Hf2TiNbN (P4/mmm) by r2SCAN meta-GGA (remark: without LO-TO splitting) -> highest optical phonon frequency at Γ 578 cm-1
B2 PdAl (Pm-3m), +2.4% biaxial strain in the (001) plane, other dimensions held by DFT-LDA (remark: without LO-TO splitting) -> highest optical phonon frequency at Γ 213 cm-1
AgTaCl6 (R-3), +0.75% biaxial strain in the (0001) plane by DFT (PBEsol) (remark: without LO-TO splitting) -> highest optical phonon frequency at Γ 372 cm-1
SrEuCu2As2 (P-3m1) by PET-OMat-S (machine-learned potential) (remark: without LO-TO splitting) -> highest optical phonon frequency at Γ 204 cm-1
ZnAl3 (I4/mmm) by r2SCAN meta-GGA (remark: without LO-TO splitting) -> highest optical phonon frequency at Γ 314 cm-1
Pt2AgZn (P4/mmm), 6 GPa by HSE06 hybrid DFT (remark: without LO-TO splitting) -> highest optical phonon frequency at Γ 228 cm-1
Ga2GeTe (I-42d), (001) in-plane biaxial strain of +2% by PET-OMat-S (machine-learned potential) (remark: without LO-TO splitting) -> highest optical phonon frequency at Γ 262 cm-1
RbAgAsCl6 (C2) by SevenNet-l3i5 (machine-learned potential) (remark: without LO-TO splitting) -> highest optical phonon frequency at Γ 260 cm-1
Ta4GaSi (I422) by DFT (PBEsol) (remark: without LO-TO splitting) -> highest optical phonon frequency at Γ 396 cm-1
MgHg3ZnTe5 (R3m), +2.4% [11-20] uniaxial strain by r2SCAN meta-GGA (remark: doubtful: differences from other cells or methods may come from unequal k-meshes, smearings or other settings; without LO-TO splitting) -> highest optical phonon frequency at Γ 259 cm-1
Ta4Nb (R-3m) by MACE-MPA-0 (machine-learned potential) (remark: without LO-TO splitting) -> highest optical phonon frequency at Γ 168 cm-1
NbVC (P21/m) by HSE06 hybrid DFT (remark: without LO-TO splitting) -> highest optical phonon frequency at Γ 698 cm-1